Crystal & System & Method & Remark & lg of the uptake rate on surface-oxidised Co relative to that on SiO2, at 150 °C & lg of the uptake rate on surface-oxidised Co relative to that on SiO2, at 250 °C & lg of the uptake rate on surface-oxidised Co relative to that on SiO2, at 350 °C \\
\hline
wurtzite CoO(0001) (5.7 bridging OH/nm²) as oxidised cobalt, relative to amorphous SiO2 (4.1 OH/nm²) & initial uptake of (cyclopentadienyl)tris(dimethylamido)hafnium with no inhibitor, precursor pressure of 10 Pa & transition-state theory on rev-vdW-DF2//r²SCAN+rVV10 (no better than guessing on published processes) & this method missed its lab check on sticking probabilities; first steps on ideal surfaces, not a film's selectivity; one patch of a glass that a learned potential made; the slab has a lower form; this approach missed its lab check on selectivity; this method nearly closes the oxide's gap; uptake on oxidised Co may be too high & 0.0 & 0.0 & 0.0 \\